Simulation summary

DD-PBE0 on HSE06 geometries predicts that Ta on the Al site (Ta_Al) in alpha-alumina (space group R-3c, no. 167) (charge -3, spin 1/2, about C1 symmetry, nucleus: O with 3 Al at 1.80 to 2.10 Å and 1 Ta at 2.15 Å, 2.15 Å from the atom with the most spin) (remark: this charge is never the stable one) has an isotropic ¹⁷O HFCC of -15.7 MHz, an axial component of the ¹⁷O hyperfine tensor, (A∥ − A_iso)/2 of -6.57 MHz, an eQV_zz/h at the ¹⁷O nucleus of 2.84 MHz and a ∫(ρ↑ − ρ↓) dV over the atom's Voronoi cell of 0.056 electrons.
r2SCAN ΔSCF predicts that Re on W's site next to a vacancy of Se in 2H-WSe2 (space group P63/mmc) (2H polytype, at the measured lattice, charge +1, atom: W with 5 Se at 2.49 to 2.53 Å and 1 Re at 3.07 Å, 2.5 Å from the defect) (remark: such values missed their lab check, which had only other elements; less sure, as charge may have moved towards the hole) has a W 4f binding energy shift with respect to the pristine bulk of 0.50 eV and a final-state term of the W 4f CLS (referenced to the defect-free bulk) of -0.06 eV.
rev-vdW-DF2 gives the step from cyclo[C(CH)CHCHCHCH]* and O* (initial state) to cyclo[C(C)CHCHCHCH]* and OH* (final state) on the Rh(100) facet (remark: this method missed its lab check) an E_act vs. separately adsorbed reactants of 1.08 eV.
DFT-PBEsol predicts that zinc-blende-type ZnO alloyed with Co at a cation fraction of 8.33% (σ = 0, single SQS configuration, Zn44Co4O48) (remark: not checked against measurements; a structure has almost no gap, so the k-mesh may be too coarse; an electronic state is unsure) has an energy relative to the wurtzite phase of 10.4 meV per formula unit.
PBE0-D3(BJ)//ωB97X-D3(BJ) predicts that the electron-induced heterolytic dissociation Mn(NH2)(CO)3 → Mn(NH2)(CO)2⁻ + CO⁺ in the gas phase (remark: not checked against measurements; the double hybrid and the other functionals disagree; a ground state's spin is unsure) has a minimum energy thermochemically required for the reaction at 0 K of 13.75 eV.
rev-vdW-DF2 gives a cluster of 6 Mg atoms on a MoTe2 monolayer (lowest-energy structure found, unreacted with the surface) (remark: the same calculation in r2SCAN+rVV10 missed its lab check) an energy per atom to break the cluster up completely into isolated adatoms on the surface of 0.32 eV, an E_(N−1) + E_1 − E_N (adsorbed clusters and isolated adatom) of 0.32 eV, a formation energy per atom with respect to bulk metal of 0.76 eV, a per-atom atomization energy of the supported cluster, to free atoms and the bare surface of 0.61 eV, an energy cost of dividing into two surface-bound clusters with 4 and 2 atoms of 0.58 eV and an energy cost of dividing into two surface-bound clusters with 3 and 3 atoms of 0.41 eV.
PBEsol on HSE06 geometries gives the Ba-Ta pair (Ba_Hf–Ta_Hf) in m-hafnium oxide (charge -2, spin 1/2, about C1 symmetry, nucleus: Hf with 7 O at 2.04 to 2.24 Å, 4.02 Å from the atom with the most spin) a ∫(ρ↑ − ρ↓) dV over the atom's Voronoi cell of 0.008 electrons.
DFT (r2SCAN) gives the V_Ti–C complex in cubic TiCo (space group Pm-3m, no. 221) (C coordinated by 2 Co and 4 Ti, one Co atom displaced from its own site onto the Ti sublattice) (remark: run without spin, though r2SCAN and PBEsol would make the crystal ferromagnetic) a Bader charge on C of -1.65 e and a C Bader volume of 10.3 Å3.